Cd0.886Hg0.114Te [F-43m, No. 216], random alloy
functional: HSE
calculated band gap in the presence of spin-orbit coupling: 1.10 eV
calculated Eg bowing factor: 0.26 eV